Computed values

Task: estimate the PBEsol on HSE06 geometries result for Sc on Hf's site in HfO2 (Pca21) (charge +1, spin 1, about C1 symmetry, nucleus: Hf with 7 O at 2.02 to 2.25 Å, 2.25 Å from the atom with the most spin) (remark: a lower, rearranged state exists; the electron may be partly the host's own).
Answer: integrated spin magnetization in the atom's Voronoi volume -0.010 electrons